Calculated properties

compound; theory; remark; segregation energy, E_seg, with respect to the most stable bulk site in Rh (negative for attraction) [eV]
titanium diffusing along a symmetric Σ3 (112)[11̄0] tilt boundary in FCC rhodium; DFT-PBEsol; the same calculation in r2SCAN missed its lab check; -0.09